First-principles data

DFT (PBEsol) gives ScAl3As4S16 (I-4, tetragonal) a volume of 23.9 Å³/atom.
DFT (PBEsol) predicts that Ag2HgSnSe2Te2 (Fmm2) has a volume of 30.1 Å³/atom.
DFT (r2SCAN) gives K2PbSnGeSe4 (Cm, monoclinic) a volume of 29.7 Å³/atom.
DFT (PBEsol) gives Sn2Ge6Se3STe4 (Pm) a volume of 24.9 Å³/atom.
PET-MAD-S 1.6+D3(BJ) (machine-learned potential) predicts that CaBiS2Br (C2/m, monoclinic) has a volume of 26.9 Å³/atom.
optB88-vdW gives Sn2STe (Pmc2_1, orthorhombic) a volume of 30.8 Å³/atom.
DFT (PBEsol) gives Au3CuSn3 (R-3) a volume of 21.4 Å³/atom.
DFT (PBEsol) predicts that Mg4Zr4Pd3AuIn4 (P-43m) has a volume of 19.1 Å³/atom.
DFT (r2SCAN) gives Rh21NiPt2 (Immm, orthorhombic) a volume of 13.8 Å³/atom.
rVV10 gives BTeS (P-1) a volume of 25.9 Å³/atom.
DFT (r2SCAN) gives MnSc2FeO6 (R-3, rhombohedral) (remark: not the ground state) a volume of 10.7 Å³/atom.
hybrid DFT (HSE06) predicts that AgCd2TlS4 (I-42m, tetragonal) has a volume of 25.7 Å³/atom.
DFT (PBEsol) gives PdAu3 (P6_3/mmc, hexagonal) a volume of 16.4 Å³/atom.
PET-OMat-S (machine-learned potential) predicts that Rb2NiH4 (I4/mmm, tetragonal) has a volume of 20.1 Å³/atom.
DFT (r2SCAN) gives CuAuSn (I4/mmm, tetragonal) a volume of 18.1 Å³/atom.
DFT (r2SCAN) gives CuAu3Ag6 (C2, monoclinic) a volume of 16.8 Å³/atom.